Computed values

When a Pd_Si center in low quartz (silicon(IV) oxide) (net spin 2 μB at charge 0 and 1 μB at charge -1, in a metastable form at charge -1) is calculated with HISS (remark: the spin is unsure; a lower state was found; from an extrapolated curve; such barriers missed their lab check, and real ones can be far lower), the classical hole capture barrier at charge -1 from the configuration coordinate diagram is 1.26 eV.
We ran hybrid DFT (HSE06) on a Be_In center in bixbyite indium sesquioxide (on the In site with 6 O neighbours at a mean 2.19 Å, net spin 2 μB at charge +1 and 1 μB at charge 0) (remark: the same atoms are lower as another defect; the carrier changes its orbital on the way; the host also self-traps holes; from an extrapolated curve; such barriers missed their lab check, and real ones can be far lower) and found that its classical hole capture barrier at charge 0 from the configuration coordinate diagram is 0.00 eV and its Marcus hole-capture barrier, q = 0 is 0.01 eV.
When a Mo_Ga center in hexagonal gallium mononitride (net spin 0 μB at charge +3 and 1 μB at charge +2) is calculated with DFT (r2SCAN) (remark: from an extrapolated curve; such barriers missed their lab check, and real ones can be far lower), the classical barrier to electron trapping by the defect in charge state +3, from configuration-coordinate curves is 0.82 eV.
When a Cu_Ga center in monoclinic gallia (on the Ga site with 6 O neighbours at a mean 2.00 Å, net spin 2 μB at charge 0 and 1 μB at charge -1) is calculated with HISS (remark: from an extrapolated curve; such barriers missed their lab check, and real ones can be far lower), the classical barrier to electron trapping by the defect in charge state 0, from configuration-coordinate curves is 0.93 eV.
When a Se_O center in monoclinic hafnium dioxide (on the O site with 3 Hf neighbours at a mean 2.08 Å, net spin 0 μB at charge +6 and 1 μB at charge +5, in a metastable form at charge +5) is calculated with HISS (remark: it has rearranged away from the named sites; one charge is never the lowest (negative U); an unsure charge correction; the host also self-traps holes; such barriers missed their lab check, and real ones can be far lower), the classical hole capture barrier at charge +5 from the configuration coordinate diagram is 0.00 eV and the Marcus hole-capture barrier, q = +5 is 0.04 eV.
When a N_Si center in beta-trisilicon tetranitride (net spin 0 μB at charge -1 and 1 μB at charge -2) is calculated with HISS (remark: such barriers missed their lab check, and real ones can be far lower), the classical barrier to electron trapping by the defect in charge state -1, from configuration-coordinate curves is 1.60 eV, the Marcus activation energy for electron capture by the defect in charge state -1 is 0.80 eV, the classical hole capture barrier at charge -2 from the configuration coordinate diagram is 1.17 eV and the Marcus hole-capture barrier, q = -2 is 0.89 eV.
We ran DFT (r2SCAN) on the Zn_Si–Pt_Si center in diamond cubic elemental silicon (space group Fd-3m) (net spin 0 μB at charge 0 and 1 μB at charge -1) (remark: such barriers missed their lab check, and real ones can be far lower) and found that its classical barrier to electron trapping by the defect in charge state 0, from configuration-coordinate curves is 0.01 eV, its Marcus activation energy for electron capture by the defect in charge state 0 is 0.01 eV and its Marcus hole-capture barrier, q = -1 is 1.12 eV.
When an Ir_Ge center in diamond-cubic germanium (net spin 1 μB at charge 0 and 0 μB at charge -1) is calculated with DD-r²SCAN (remark: the spin is unsure; the carrier changes its orbital on the way; from an extrapolated curve; such barriers missed their lab check, and real ones can be far lower), the classical barrier to electron trapping by the defect in charge state 0, from configuration-coordinate curves is 0.00 eV and the classical hole capture barrier at charge -1 from the configuration coordinate diagram is 0.22 eV.
We ran DFT (r2SCAN) on the Va_O–Va_O center in wurtzite zinc monoxide (space group P63mc) (net spin 0 μB at charge +2 and 1 μB at charge +1) (remark: one charge is never the lowest (negative U); such barriers missed their lab check, and real ones can be far lower) and found that its classical hole capture barrier at charge +1 from the configuration coordinate diagram is 0.00 eV.
When a Cu_C center in cubic carbon (space group Fd-3m) (net spin 2 μB at charge +1 and 3 μB at charge 0) is calculated with DD-r²SCAN (remark: the spin is unsure; from an extrapolated curve; such barriers missed their lab check, and real ones can be far lower), the classical hole capture barrier at charge 0 from the configuration coordinate diagram is 0.87 eV.
We ran DD-r²SCAN on an Ag_i center in 4H-carborundum (space group P63mc) (net spin 1 μB at charge +2 and 0 μB at charge +1, in a metastable form at charge +1) (remark: from an extrapolated curve; such barriers missed their lab check, and real ones can be far lower) and found that its classical hole capture barrier at charge +1 from the configuration coordinate diagram is 0.17 eV.
We ran hybrid DFT (HSE06) on Ir on Ga's site in InGaZnO4 (space group P2/m) (with its cations ordered, net spin 1 μB at charge +1 and 2 μB at charge 0) (remark: such barriers missed their lab check, and real ones can be far lower) and found that its classical barrier to electron trapping by the defect in charge state +1, from configuration-coordinate curves is 0.02 eV, its Marcus activation energy for electron capture by the defect in charge state +1 is 0.02 eV, its classical hole capture barrier at charge 0 from the configuration coordinate diagram is 0.29 eV and its Marcus hole-capture barrier, q = 0 is 0.24 eV.